DFT results

formula	space group	system	method	result
Ta$_2$Nb$_2$CN$_3$	P$\bar{3}$m1	O$_{N}$ center (next to 6 Ta), 16.7% O doping	SOGGA	density of states within about 0.4 eV of the Fermi energy 0.380 states/eV per atom
RuRh2Pt	I4/mmm	Zn substituting for Pt, 12.5% Zn	r2SCAN meta-GGA	density of states within about 0.4 eV of the Fermi energy 1.079 states/eV per atom
SrGa2Al6	P4/mmm	-	DFT-LDA	density of states within about 0.4 eV of the Fermi energy 0.419 states/eV per atom
HfGaAl$_2$	I4/mmm	Zn$_{Al}$ center, 1 of 18 replaced	r2SCAN meta-GGA	density of states within about 0.4 eV of the Fermi energy 0.305 states/eV per atom
Ba$_3$AlSb$_2$O$_9$	P$\bar{3}$m1	-	r2SCAN meta-GGA	density of states within about 0.4 eV of the Fermi energy 0.063 states/eV per atom
ScIrSn	P4/nmm	-	r2SCAN meta-GGA	density of states within about 0.4 eV of the Fermi energy 0.330 states/eV per atom
RuPt2CuAl8	P422	neutral Pt vacancy (next to 8 Al and 2 Cu), 24-atom cell	HSEsol	density of states within about 0.4 eV of the Fermi energy 0.345 states/eV per atom
Mg$_2$PtGaO$_6$	R3	neutral Vac$_{O}$ center (site 2 of 2), calculated in a cell of 40 atoms	r2SCAN meta-GGA	density of states within about 0.4 eV of the Fermi energy 0.370 states/eV per atom
Li$_3$Tl	Fm$\bar{3}$m	neutral Vac$_{Li}$ center (next to 4 Li and 4 Tl), calculated in a cell of 32 atoms	r2SCAN meta-GGA	density of states within about 0.4 eV of the Fermi energy 0.371 states/eV per atom
MgZnAl	P$\bar{6}$2m	-	BLYP	density of states within about 0.4 eV of the Fermi energy 0.345 states/eV per atom
Sc$_4$PdNi$_3$	R$\bar{3}$m	-	r2SCAN meta-GGA	density of states within about 0.4 eV of the Fermi energy 0.652 states/eV per atom
Nb$_2$MoCu	P4/mmm	neutral Cu$_{Nb}$ center, calculated in a cell of 32 atoms	r²SCAN+D3(BJ)-ATM	density of states within about 0.4 eV of the Fermi energy 0.729 states/eV per atom
CrRu$_2$Co	P4/mmm	-	DFT (PBEsol)	density of states within about 0.4 eV of the Fermi energy 1.122 states/eV per atom; maximum site-projected spin moment 0.458 μ_B
Fe$_4$CoNi$_7$	P$\bar{1}$	neutral Fe$_{Ni}$ center (site 4 of 4), calculated in a cell of 24 atoms	DFT (PBEsol)	density of states within about 0.4 eV of the Fermi energy 1.001 states/eV per atom; degree of spin polarisation around E$_F$ -49.66 %; M$_{tot}$ per cell 34.92 μ_B; maximum site-projected spin moment 2.654 μ_B
LaAg$_2$O$_4$	I4$_1$/a	-	DFT (PBEsol)	density of states within about 0.4 eV of the Fermi energy 0.480 states/eV per atom
ordered Pt$_3$Si$_{0.25}$Ge$_{0.75}$	Cm	-	DFT (PBEsol)	density of states within about 0.4 eV of the Fermi energy 0.350 states/eV per atom; energy of mixing ΔE$_{mix}$ (reference states: Pt$_3$Si and Pt$_3$Ge, both in space group C2/m) 3.256 meV per atom